Computed values

[ωB97M-V//ωB97X-D3(BJ)] the gas-phase dissociation GeH(OMe)2⁻ → Ge(OMe)2⁻ + H (remark: not checked against measurements): dissociation energy at 0 K = 2.97 eV
[CCSD(T)//ωB97X-D3(BJ) (ωB97X-V for some structures)] protolytic elimination of HF from WF₆ + HCOOH to form W(HCOO)F₅ in the gas phase (remark: the same calculation in ωB97M-V missed its lab check on activation energies; its basis overbinds saddles with such heavy atoms, so the barrier is probably too low): H(TS) − H(separated reactants) at 298 K on the singlet (S = 0) surface = 54.0 kJ/mol
[r²SCAN] amorphous In-Ga-Zn-O (In:Ga:Zn = 2:1:3), In atom (neighbours O at 2.08, 2.09, 2.18, 2.20 and 2.31 Å; H at 2.02 Å; nearest metal Zn at 3.00 Å; 2.02 Å from the defect) at interstitial H (charge 0; as H on metal; nearest metals Zn at 1.7 Å, In at 2.0 Å, Zn at 2.8 Å, Zn at 2.9 Å and Zn at 3.0 Å) (remark: a learned potential made the glass; the structure isn't a minimum in HSE06; this form is never the stable one in HSE06): spin-up minus spin-down s-electron count in the atomic PAW sphere = -0.004 electrons, p contribution to the atom's net spin in its projector augmented-wave (PAW) sphere = 0.005 electrons, nd↑ − nd↓ in the atom's PAW sphere = 0.020 electrons
[transition-state theory on HSE06-D3(BJ)//r2SCAN+rVV10] rutile SnO₂(110) fluorinated to a coverage of 9.3 F atoms/nm², ligand transfer F* + SiCl4 → Cl* + SiFCl3, which hands Cl to a top Sn atom (originally bonded to 5 O and 1 F), simulation cell with a 1.29 nm² cross-section parallel to the surface (remark: r2SCAN+rVV10 missed its lab check on barriers; sensitive to the slab's thickness): log10 r (r in s⁻¹ per free site) from the gas phase at 1 Torr, 150 °C = -8.5, log10 r (r in s⁻¹ per free site) from the gas phase at 1 Torr, 250 °C = -6.7, log10 r (r in s⁻¹ per free site) from the gas phase at 1 Torr, 350 °C = -5.5, log10 k_ads→TS (s⁻¹) at 150 °C, adsorbed state as reactant = -3.2, log10 k_ads→TS (s⁻¹) at 250 °C, adsorbed state as reactant = -0.4, log10 k_ads→TS (s⁻¹) at 350 °C, adsorbed state as reactant = 1.5
[r2SCAN+rVV10] Ge(100)-2×1 saturated with one OH and one H per dimer (OH groups aligned on one side of the row), gain peak (mostly the antisymmetric C-H stretch of CH3 bonded to C; the higher in wavenumber of 2 such) in the infrared difference spectrum (after less before, reacting groups only, field normal to the surface, 20 cm-1 line width) of the step O-H* + Hf(NEtMe)4 → O-Hf(NEtMe)3* + HNEtMe, cell covering 1.3 square nanometres (remark: the product may have lower forms): harmonic vibrational wavenumber ν̃ = 3083 cm^-1
[r2SCAN+rVV10] a free-standing (-111) film of 4 cation layers cut from monoclinic (P21/c) ZrO2, bare (remark: not checked against measurements): ECN of cation layer 1 from each surface, averaged over the two sides = 5.8, ECN of cation layer 2 from each surface, averaged over the two sides = 6.8
[BEEF-vdW on rescaled rev-vdW-DF2 geometries] Cl in place of one Ni atom 0.2 Å below the Al/Ni-terminated NiAl(110) surface, Cl relaxes off the site (remark: the same calculation in rev-vdW-DF2 missed its lab check on pure metals): formation energy of substitutional Cl on the Ni site, with μ_Cl from gas-phase HCl − ½ H₂ and μ_Ni from ferromagnetic bulk Ni = -0.13 eV, seg. energy (ref. like site at depth 4.2 Å, negative favors this site) = -4.50 eV
[r2SCAN+rVV10] hydrogenated amorphous carbon (a-C:H, 36 at.% H, C₉₆H₅₄ cell), one HCl molecule, static structure, most stable location in one simulation box, center-to-nearest-atom distance in undisturbed glass: 2.72 Å, shortest H···H contact: 2.26 Å (remark: the glass is a bond-switching model; for the intact gas, which may also react with the glass): highest harmonic frequency from the guest-only partial Hessian = 2770 cm^-1, 2nd highest harmonic normal-mode frequency of the gas species with the glass network fixed = 340 cm^-1, 3rd highest guest harmonic frequency in the frozen-host approximation = 260 cm^-1, ω_harm of the guest (4th highest mode, fixed host) = 80 cm^-1, ω_harm of the guest (5th highest mode, fixed host) = 60 cm^-1, ω_harm of the guest (6th highest mode, fixed host) = 50 cm^-1
[LAK on r2SCAN geometries] glassy InGaZnO₄, Zn atom (bonded to 4 O; 3.24 Å from the defect) at interstitial H (charge -1; as H on metal; nearest metals Ga at 1.6 Å, In at 2.5 Å, In at 2.8 Å, In at 3.1 Å and Ga at 3.2 Å) (remark: such values missed their lab check; a learned potential made the glass; usually not the lowest form at this charge; the sign means little, as η is near 1): ⁶⁷Zn C_Q = 19.4 MHz
[rev-vdW-DF2//r2SCAN+rVV10] clean Mo(110), reaction Hf(NMe2)4 → Hf(NMe2)3* + NMe2* (Hf(NMe2)4 = tetrakis(dimethylamido)hafnium) at a full inhibitor layer of pyridine (bound by pyridine → C5H4N* + ½ H2; 4.6 per nm²), cell footprint 1.54 nm² (remark: not checked against measurements): energy change of reaction from isolated reactants to adsorbed products = 1.22 eV
[r2SCAN+rVV10] polar orthorhombic (Pca21) Hf0.5Zr0.5O2 with Al on 3.12% of the cation sites, Ga on 3.12% of the cation sites and compensating vacancies on 1.56% of the O sites, stress-free, one quasi-random Hf15Zr15AlGaO63 cell (remark: not checked against measurements): average high-frequency dielectric constant ε∞ = 4.81
[ωB97M-V//ωB97X-D3(BJ)] gaseous PtO(CH3)2: spin multiplicity M of the ground electronic state = 1
[r2SCAN+rVV10//rev-vdW-DF2] Mo(HN(CH₃)₂)(NH)(ad) → Mo(NH)(ad) + HN(CH₃)₂(ad) (β-Mo₂N(001) slab, Mo/N termination) (remark: the same calculation in rev-vdW-DF2 missed its lab check): activation barrier relative to the adsorbed reactant = 1.19 eV
[DD-PBE0 on r2SCAN geometries] an extra Zn atom in amorphous ZrO2, charge +2, Fermi level at mid-gap, mean over cells' lowest sites (remark: not checked against measurements; a learned potential made the glass): incorporation energy relative to an isolated Zn atom = -2.62 eV
[r2SCAN with HSE06 band edges] monoclinic HfO₂ [P2₁/c], Cd_{Hf} (remark: a further charge may be stable): maximum stable charge state = 0.00 e, minimum stable charge state = -2 e
[rev-vdW-DF2] SiH₂F₂* dissociation to SiH₂F* + F* on the CoSi(100) surface exposing both Co and Si (remark: this method missed its lab check; it probably has a faster way to split): activation barrier relative to the adsorbed reactant = 0.47 eV, energy of the activated complex relative to the reactant in the gas phase = -0.74 eV